Q: What does HISS give for Nb substituting for Hf in Hf4Co7Ge6 (space group Im-3m) (1 in 8)?
A: The electron spin polarization in an energy window around E_F is 33.39 %, the net magnetic moment of the simulation cell (spin only) is 9.161 Bohr magnetons and the largest local magnetic moment (spin contribution) is 1.682 Bohr magnetons.

Task: estimate the r²SCAN result for a zinc-for-aluminum substitution (next to 2 N) in Al₃NP₂ (space group Imm2) (1/27 substitution).
Answer: unit-cell parameter a 3.566 Å, b 10.92 Å, unit-cell parameter c 5.093 Å, mean distance between the dopant and its 2 nearest neighbours 2.247 Å and volume change per atom 0.104 %

Task: estimate the HSE result for the (101) surface of AgTaO3 (space group P4/mbm) (6.4 Å film).
Answer: surface energy σ 0.6 J/m2

Q: What does HSE give for Cs substituting for Rb in Rb2HfF6 (space group P-3m1) (1 in 6)?
A: The calculated maximum gap around the Fermi energy is 9.370 eV and the calculated energy separation between the highest filled and lowest empty states is 9.370 eV.

Q: What does HSE give for Hf₆MnAs₂ (space group P6̄2m)?
A: The average DOS within approximately ±0.4 eV of the Fermi level is 0.434 states/eV per atom, the electron spin polarization in an energy window around E_F is 17.71 % and the largest local magnetic moment (spin contribution) is 3.542 Bohr magnetons.

Task: estimate the AM05 result for a lead-for-titanium substitution in A15 Ti₃Pt (1/24 substitution).
Answer: average DOS within approximately ±0.4 eV of the Fermi level 1.182 states/eV per atom

Q: What does r²SCAN give for a neutral titanium vacancy defect (site 1 of 2) in HfTi₂NbN₄ (space group P4mm) (32-atom cell, chemical potentials of the pure elements) (remark: doubtful)?
A: The ΔE_f is 2.6 eV.

Task: estimate the HSE result for InGa₂B₂P₅ (112̄0) (space group R3m) (thickness t = 7.3 Å).
Answer: ionisation energy 5.5 eV

Q: What does r²SCAN give for BaSrLa₂Ni₂O₈ (space group Amm2)?
A: The average DOS within approximately ±0.4 eV of the Fermi level is 0.161 states/eV per atom.

Q: What does r²SCAN give for a copper-for-nickel substitution in SrNi₂F₆ (space group P3̄1m) (1/6 substitution)?
A: The unit-cell parameter a is 5.253 Å, the unit-cell parameter c is 5.241 Å, the mean distance between the dopant and its 6 nearest neighbours is 2.030 Å and the volume change per atom is 0.305 %.

Q: What does GGA-PBEsol give for Tl₃Cu₃Ta₂S₈ (space group P1)?
A: The calculated maximum gap around the Fermi energy is 1.764 eV and the calculated energy separation between the highest filled and lowest empty states is 1.764 eV.

Task: estimate the HSE result for HgSnS (112̄0) (space group P3m1) (thickness t = 9.9 Å).
Answer: calculated smallest direct gap 1.681 eV

Task: estimate the r²SCAN result for a neutral selenium self-interstitial in Y₈BiTe₄Se₃ (space group R3̄m) (32-atom supercell).
Answer: average DOS within approximately ±0.4 eV of the Fermi level 0.408 states/eV per atom

Task: estimate the DFT-LDA result for B19 MoPt (110) (thickness t = 5.8 Å).
Answer: average DOS within approximately ±0.2 eV of the Fermi level 1.269 states/eV per atom

Q: What does GGA-PBEsol give for In₃Ga₂P₅ (100) (space group I4̄m2) (thickness t = 8.0 Å)?
A: The calculated bandgap energy is 1.1 eV.

Q: What does HSE give for a germanium-for-indium substitution in Hf₃Zr₃In (space group P6₃/m) (1/4 substitution)?
A: The average DOS within approximately ±0.4 eV of the Fermi level is 0.648 states/eV per atom.